First-principles data

Q: What does DFT-LDA give for GeSiCSn (Pmm2) (at 8 GPa)?
A: The density of states within about 0.2 eV of the Fermi energy is 0.254 states/eV per atom and the average Fermi velocity is 8.627 10⁵ m/s.

Q: What does HSE06@PBE give for a 2D sheet of CdPb3O4 (+2.4% biaxial strain in its plane) (remark: doubtful)?
A: The valence band maximum below the vacuum level is 5.13 eV.